When C28H32Br2CuN8O2 (space group P-1) is calculated with r2SCAN+rVV10, the magnetization is 0.016 T.
When titanium vanadium telluride (Ti6VTe2) (space group P-62m) is calculated with r²SCAN, the magnetization is 0.21 T and the Fermi-level spin polarization is 45 %.
We ran r2SCAN+U+rVV10 on thallium silver manganese bromide (TlAgMnBr5) (space group C2/c) and found that its magnetization is 0.19 T and its Fermi-level spin polarization is 94 %.
When tantalum oxide (Ta3O8) (space group Pmma) is calculated with r²SCAN, the magnetization is 0.079 T and the Fermi-level spin polarization is -87 %.
We ran r2SCAN+U on Cu3RhF9 (space group Cc) and found that its magnetization is 0.071 T.
When calcium cobalt carbide (CaCoC) (space group P-1) is calculated with r²SCAN, the magnetization is 0.063 T and the Fermi-level spin polarization is 74 %.
We ran r2SCAN+U on V3O5F (space group C2/m) and found that its magnetization is 0.51 T and its Fermi-level spin polarization is 100 %.
When barium silver copper fluoride (BaAgCuF6) (space group C2) is calculated with r2SCAN+U, the magnetization is 0.16 T.
When yttrium iridium silicide (Y3IrSi2) (space group Pnma) is calculated with r²SCAN, the magnetization is 0.048 T and the Fermi-level spin polarization is 33 %.
We ran r²SCAN on Ti3NbIn intermetallic (space group Cmcm) and found that its magnetization is 0.24 T and its Fermi-level spin polarization is 16 %.
When SrCa2LaCo intermetallic (space group P4/mmm) is calculated with r²SCAN, the magnetization is 0.039 T and the Fermi-level spin polarization is -10 %.
We ran r²SCAN on GaCr5S8 (space group Cm) and found that its magnetization is 0.14 T.
We ran r2SCAN+U on K5NpF9 (space group Cmc21) and found that its magnetization is 0.14 T.
When zirconium manganese phosphide (ZrMn3P2) (space group C2/m) is calculated with r²SCAN, the magnetization is 0.45 T and the Fermi-level spin polarization is 27 %.
When CoNi2Pt intermetallic (space group Pmm2) is calculated with r²SCAN, the magnetization is 0.95 T and the Fermi-level spin polarization is -70 %.
We ran r2SCAN+U on MnVAsO6 (space group P-31c) and found that its magnetization is 0.62 T.
We ran r²SCAN on Fe3Co4Zn intermetallic (space group P4/mmm) and found that its magnetization is 1.88 T and its Fermi-level spin polarization is -52 %.
We ran r2SCAN+rVV10 on barium bismuth neptunium oxide (BaBiNpO2) (space group P1) and found that its magnetization is 0.30 T and its Fermi-level spin polarization is 48 %.
We ran r²SCAN on scandium zirconium titanium silicide (ScZr4TiSi4) (space group P4/m) and found that its magnetization is 0.077 T and its Fermi-level spin polarization is 16 %.
When calcium silver fluoride (Ca4Ag3F12) (space group Im-3) is calculated with r²SCAN, the magnetization is 0.038 T and the Fermi-level spin polarization is -100 %.
When europium tantalum oxide (Eu5Ta4O15) (space group P-3m1) is calculated with r²SCAN, the magnetization is 0.26 T and the Fermi-level spin polarization is 73 %.
We ran r2SCAN+U on thallium barium uranium bromide (TlBaUBr6) (space group P-31c) and found that its magnetization is 0.092 T.
When Ti4Ni3Cu intermetallic (space group P2) is calculated with r²SCAN, the magnetization is 0.072 T and the Fermi-level spin polarization is 8 %.
We ran r²SCAN on gadolinium technetium rhodium silicide (GdTcRhSi2) (space group I-4m2) and found that its magnetization is 1.02 T and its Fermi-level spin polarization is -16 %.
We ran r²SCAN on Ba5Ga3 intermetallic (space group I4/mcm) and found that its magnetization is 0.028 T and its Fermi-level spin polarization is 73 %.
We ran r²SCAN on Ta4NbRu5 (space group P4/mmm) and found that its magnetization is 0.019 T and its Fermi-level spin polarization is 4 %.
When Cr3N2 (space group I4/mmm) is calculated with r²SCAN, the magnetization is 0.48 T and the Fermi-level spin polarization is -26 %.
We ran r²SCAN on C-type diplutonium trioxide and found that its magnetization is 1.40 T.
We ran r2SCAN+rVV10 on cesium sodium plutonium chloride (Cs2NaPuCl6) (space group I4/m) and found that its magnetization is 0.19 T.
We ran r2SCAN+U+rVV10 on V3SeI7 (space group P1) and found that its magnetization is 0.20 T.
When La2Ru3Ga5 (space group Ibam) is calculated with r²SCAN, the magnetization is 0.032 T and the Fermi-level spin polarization is -14 %.
We ran r2SCAN+U+rVV10 on cesium potassium chromium bromide (Cs2KCr2Br7) (space group I4/mmm) and found that its magnetization is 0.24 T and its Fermi-level spin polarization is 100 %.